Q: What does r2SCAN+SOC give for a neutral Pt vacancy (site 2 of 4) in Ta2Pt9In (P4/mmm) (24-atom cell)?
A: The density of states within about 0.4 eV of the Fermi energy is 0.506 states/eV per atom.